First-principles data

Zr3Cu4Si4 [Immm], r2SCAN-optimized geometry with lattice parameters a < b < c
functional: DFT-PBEsol
product ρλ of resistivity and mean free path (constant mean free path, along a): 23.6 ×10⁻¹⁶ Ω m²
product ρλ of resistivity and mean free path (constant mean free path, along b): 13.8 ×10⁻¹⁶ Ω m²
product ρλ of resistivity and mean free path (constant mean free path, along c): 19.8 ×10⁻¹⁶ Ω m²
product ρλ of resistivity and mean free path (constant mean free path, from the conductivity's mean over directions): 18.2 ×10⁻¹⁶ Ω m²

gas-phase dissociative ionization e⁻ + SiBr(NMe2)2 → SiBr(NMe2)⁺ + NMe2 + 2 e⁻
functional: ωB97M-V//ωB97X-D3(BJ)
remark: not checked against measurements
thermochemical threshold energy at 0 K: 10.35 eV

substitutional Ga on an Al site near the amorphous Al2O3/amorphous InGaZn4O7 interface, interface 1, depth 0.1 Å into a-InGaZn4O7, 5 oxygen neighbors
functional: DFT-HSE06
remark: one site in one model; shallow levels aren't counted
stable charge across the gap of amorphous InGaZn4O7: 0.00 e

reaction Co(tmeda)Cl2(g) + 3 SiH3CH3(g) → CoSi2(s) + tmeda(g) + SiCl2(g) + 3/2 C2H4(g) + 6 H2(g), tmeda: tetramethylethylenediamine
functional: RPBE//rev-vdW-DF2
remark: this method missed its lab check, putting depositions too far uphill
electronic reaction energy: 1.83 eV
reaction free energy with each gas at 1 bar (200 °C): -1.77 eV
reaction free energy with each gas at 1 bar (300 °C): -2.39 eV
reaction free energy with each gas at 1 bar (400 °C): -3.03 eV

anatase TiO2(001) hydroxylated to 4.7 terminal OH groups/nm², O atom (in ClMoO2; bonded to Mo; accepting an H bond from O) of the adsorbed product of the step O-H* + MoO2Cl2 → O-MoO2Cl* + HCl, θ = 0.78 nm⁻²
functional: r2SCAN ΔSCF on r2SCAN+rVV10 geometries
remark: not checked against measurements; the real surface's full reconstruction is left out; the product may have lower forms
core-level O 1s binding-energy shift (relative to O bonded to Mo in gaseous MoO2Cl2): -1.38 eV
initial-state part of the O 1s shift (relative to O bonded to Mo in gaseous MoO2Cl2): 0.12 eV
final-state (screening) part of the O 1s shift (relative to O bonded to Mo in gaseous MoO2Cl2): -1.50 eV

reaction SiHClBr⁺(g) → SiClBr(g) + H⁺(g)
functional: ωB97M-V//ωB97X-D3(BJ)
remark: not checked against measurements
dissociation energy at 0 K: 7.70 eV

amorphous oxide of In and Zn in the atomic ratio 1:1, O atom (of a hydroxyl; neighbours Zn at 2.08 Å (which has 4 O), Zn at 2.08 Å (4 O), Zn at 2.23 Å (4 O); H at 0.971 Å; 0.97 Å from the defect) at interstitial H (charge +1; as a hydroxyl; nearest metals Zn at 2.5 Å, Zn at 2.6 Å, Zn at 2.6 Å, Zn at 2.7 Å and Zn at 2.7 Å)
functional: LAK with a full core hole on r2SCAN geometries
remark: such values missed their lab check; a learned potential made the glass; the structure isn't a minimum in HSE06; includes a lasting rearrangement of the glass
shift of the onset of the O K-edge absorption (relative to the same atom without the defect): 2.08 eV
shift of the centroid of the O K-edge absorption (relative to the same atom without the defect): 0.75 eV

5-layer stack of BN in Ab Bc Ab Ba Ab stacking, stacking order: bottom → top, anions: uppercase
functional: rev-vdW-DF2
remark: not checked against measurements
mean electrostatic potential at layer 2's atoms minus layer 1's (from the bottom): 157.2 mV
mean electrostatic potential at layer 3's atoms minus layer 2's (from the bottom): -130.9 mV
mean electrostatic potential at layer 4's atoms minus layer 3's (from the bottom): -3.7 mV
mean electrostatic potential at layer 5's atoms minus layer 4's (from the bottom): -28.6 mV